DFT results

Hf$_{2}$WAlGa$_{2}$ (space group C2/m) by r²SCAN => average distance from Al to its 6 nearest neighbors 2.622 Å, average distance from Ga to its 6 nearest neighbors 2.624 Å
AlGaGeO$_{5}$ (space group Cmc2$_{1}$) by r²SCAN => average distance from Al to its 6 nearest neighbors 1.933 Å
Ag$_{3}$ScAl$_{2}$O$_{6}$ (space group C2/m) by r²SCAN => average distance from Al to its 6 nearest neighbors 1.927 Å, average distance from Sc to its 6 nearest neighbors 2.104 Å
Ca$_{2}$Al$_{3}$Se$_{6}$ (space group C2/m) by r²SCAN => average distance from Al to its 6 nearest neighbors 2.620 Å
Ir$_{2}$AlGaO$_{8}$ (space group Imm2) by r²SCAN => average distance from Al to its 6 nearest neighbors 1.902 Å
La2Ir2AlGa2 (space group Cm) by r²SCAN => average distance from Al to its 6 nearest neighbors 2.701 Å, average distance from Ga to its 6 nearest neighbors 2.700 Å
Sr$_{3}$PtAl$_{2}$InSn$_{2}$ (space group Amm2) by r²SCAN => average distance from Al to its 6 nearest neighbors 2.905 Å